Calculated properties

Compound & Symmetry & Functional & Remark & Magnetic moment [μ_B/atom] \\
\hline
Rh3PtGe4 & Pm & revTPSS & - & 0.0 \\
Ni(HNO3)(NO3)2 & Cc & r2SCAN+U+rVV10 & the magnetic order is undecided & 0.1 \\
Be2PoTe & P-4m2 & r2SCAN & - & 0.0 \\
Li2CoRuSb2 & P-4m2 & PBEsol & - & 0.0 \\
GdCd7Zn8AsTe7Se8 & R3m & r2SCAN+rVV10 & the magnetic order is undecided & 0.2 \\
Hf12Ga4Sn5B12 & P321 & r2SCAN & - & 0.0 \\
CoGa2Al & Cmmm & r2SCAN & - & 0.0 \\
CsLiAl4Sb2Te4 & Imm2 & optB86b-vdW & - & 0.0 \\
Pb2U3O11 & Cm & r2SCAN & - & 0.0 \\
AcPt3 & Pm-3m & r2SCAN & - & 0.0 \\
Cs2Au3 & Cmce & r2SCAN+rVV10 & - & 0.0 \\
LaTa3W3MoS14 & P6_3/m & r2SCAN+rVV10 & - & 0.0 \\
K12SiTe3F10 & R-3m & HSE06 & - & 0.0 \\
MgGa2SnN4 & Pc & HSE06 & - & 0.0 \\
Li2Fe3Ir8Al3 & Pm-3m & r2SCAN & - & 0.8 \\
Zr3Ta8C7 & P-3m1 & r2SCAN & - & 0.0 \\
pyrochlore La2Zr2O7 & - & r2SCAN+rVV10 & - & 0.0 \\
Zr4Pb2C3 & R-3m & r2SCAN & - & 0.0 \\
La2Sc2O & P4/mmm & r2SCAN & - & 0.0 \\
Cu3AsTe4 & P-43m & r2SCAN & - & 0.0 \\
V3Fe & Fm-3m & r2SCAN & - & 0.2 \\
Hg2Mo3I5Br3 & P-1 & r2SCAN+rVV10 & - & 0.0 \\
NbCoCuIn & F-43m & r2SCAN & - & 0.0 \\
GeW9O30 & P-1 & r2SCAN+U & the magnetic order is undecided & 0.1 \\
Ti9SbS16 & P-3m1 & r2SCAN & the magnetic order is undecided & 0.0 \\
ZnSc4Hf(AsO4)6 & C2/m & r2SCAN & - & 0.0 \\
Hf19Os25Ga11 & I4 & r2SCAN & - & 0.0 \\
Li4RhH4F & I4/m & r2SCAN & - & 0.0 \\
Ba2Th3O8 & P-1 & HSE06 & - & 0.0 \\
Sc2ZrWRu4 & R-3m & LDA & - & 0.0 \\
Ba2CdO3 & Immm & r2SCAN+rVV10 & - & 0.0 \\
BiInO2(OH)2 & Cm & r2SCAN+rVV10 & - & 0.0 \\